Calculated properties

DFT (PBEsol) predicts that wurtzite GaN with Ca on 16.7% of the cation sites and Ta on 8.33% of the cation sites (stress-free, one quasi-random Ga36Ca8Ta4N48 cell, lowest unconstrained path found for polarization reversal in 48 formula units) (remark: not checked against measurements) has a switching barrier of 78.0 meV per formula unit.

HSE06 ΔSCF on r2SCAN+rVV10 geometries predicts that a Hf atom (in Cl3Hf; bonded to 3 Cl, and to 2 N of the surface) of the adsorbed product of the step N-H* + HfCl4 → N-HfCl3* + HCl on AlN(10-10), with one NH2 on each top Al and one H on each top N (coverage 1.08 per nm²) (remark: not checked against measurements; the product may have lower forms; less sure for a transition metal in a compound) has a core-level Hf 4f7/2 binding-energy shift (relative to Hf bonded to 4 Cl in gaseous HfCl4) of -3.73 eV.